Simulation summary

formula  system  theory  remark  result
AlCl3 adsorbed on hydroxylated α-Al2O3(0001), with 15.3 bridging OH per nm²  coverage 0.73 per nm², intact  ωB97M-V//r2SCAN+rVV10  not checked against measurements  adsorption energy (against half a free Al2Cl6 molecule) -1.90 eV
(CH3)2AlCl adsorbed on unterminated TaC(100)  coverage 0.78 per nm², intact  rev-vdW-DF2  the same calculation in r2SCAN+rVV10 missed its lab check  adsorption energy (against half a free [AlMe2Cl]2 molecule) -1.46 eV
adsorption of AlCl3 on fluorinated anatase TiO2(101) bearing 5.2 terminal and 5.2 bridging F per nm²  coverage 0.86 per nm², intact  rev-vdW-DF2//r2SCAN+rVV10  not checked against measurements  adsorption energy (against half a free Al2Cl6 molecule) -0.13 eV
surface-bound atomic nitrogen on tungsten (110)  1.8 N atoms/nm², most stable site  RPBE on rescaled rev-vdW-DF2 geometries  the same calculation in rev-vdW-DF2 missed its lab check on pure metals  adsorption energy (N taken from gaseous NH3 minus 3/2 H2, negative if exothermic) -0.75 eV
atomic C on the Ru/Si-terminated CsCl-type RuSi(110) surface  1.4 C atoms/nm², most stable site  r2SCAN+rVV10 on rescaled rev-vdW-DF2 geometries  the same calculation in rev-vdW-DF2 missed its lab check on pure metals  adsorption energy (C taken from gaseous CH4 minus 2 H2, negative if exothermic) 2.54 eV
clean InP(001)-2×4 with mixed dimers  reaction InCH3(g) → InCH3* (adsorption of a growth species), 2.77 nm² cell  ωB97M-V//r2SCAN+rVV10  not checked against measurements; includes a rearrangement of the surface  adsorption energy (negative if bound) -1.55 eV
(CH3)2AlCl adsorbed on unterminated InAs(110)  coverage 0.64 per nm², intact  HSE06-D3//r2SCAN+rVV10  the same calculation in r2SCAN+rVV10 missed its lab check  adsorption energy (against half a free [AlMe2Cl]2 molecule) -1.12 eV
surface-bound atomic sulfur on rhodium (111)  1.8 S atoms/nm², most stable site  rev-vdW-DF2  this method missed its lab check on pure metals  adsorption energy (S taken from gaseous H2S minus H2, negative if exothermic) -2.43 eV
AlMe2Cl adsorbed on zinc-blende ZnS(110), with one H2S for each top Zn, a third of them split into SH and H  coverage 0.82 per nm², intact  RPBE-D3//r2SCAN+rVV10  not checked against measurements  adsorption energy (against half a free [AlMe2Cl]2 molecule) -0.57 eV
AlMe3 adsorbed on amorphous Ta2O5 with 4.7 OH per nm²  coverage 0.79 per nm², intact  ωB97M-V//r2SCAN+rVV10  not checked against measurements; one small patch, and a learned potential made the glass; the surface is metastable, as it has a lower form  adsorption energy (against half a free Al2Me6 molecule) -1.26 eV
atomic phosphorus adsorbed on the aluminum-terminated (110) surface of Al3Ta  1.4 P atoms/nm², most stable site  RPBE on rescaled rev-vdW-DF2 geometries  the same calculation in rev-vdW-DF2 missed its lab check on pure metals  adsorption energy (P taken from gaseous PH3 minus 3/2 H2, negative if exothermic) -0.58 eV
AlCl3 on GaN(0001) where there are three Cl to every four outermost Ga atoms  coverage 0.95 per nm², intact  HSE06-D3//r2SCAN+rVV10  not checked against measurements; the slab has an unscreened polarization field  adsorption energy (against half a free Al2Cl6 molecule) 0.01 eV